First-principles data

LuPdP (space group Pnma) was studied in Meep, on r2SCAN+rVV10, where its wire-grid extinction ratio at 193 nm equals 27.6 dB and its wire-grid transmittance at 193 nm equals 28 %. iron orthogermanate (space group Fd-3m) was studied in Meep, on r2SCAN+U with the gap of HSE06, where its wire-grid extinction ratio at 193 nm equals 17.8 dB and its wire-grid transmittance at 193 nm equals 40 %. Within Meep, on r2SCAN with the gap of HSE06, chalcopyrite MgSiP2 (space group I-42d) is found to have a wire-grid extinction ratio at 193 nm of 23.7 dB and a wire-grid transmittance at 193 nm of 35 %. Sc6VO12 (space group R-3) was studied in Meep, on r2SCAN, where its wire-grid extinction ratio at 193 nm equals 35.7 dB and its wire-grid transmittance at 193 nm equals 26 %. Fe3Co4Si (space group R-3m) was studied in Meep, on r2SCAN, where its wire-grid extinction ratio at 193 nm equals 22.3 dB and its wire-grid transmittance at 193 nm equals 28 %. Within Meep, on r2SCAN with the gap of HSE06, orthorhombic gadolinium pyrosilicate (space group Pnma) is found to have a wire-grid extinction ratio at 193 nm of -0.1 dB and a wire-grid transmittance at 193 nm of 96 %. Within Meep, on r2SCAN, Sr3MgSi8 (space group R32) is found to have a wire-grid extinction ratio at 193 nm of 10.7 dB and a wire-grid transmittance at 193 nm of 28 %. Within Meep, on r2SCAN+rVV10, V8O (space group P-1) is found to have a wire-grid extinction ratio at 193 nm of 11.9 dB and a wire-grid transmittance at 193 nm of 30 %.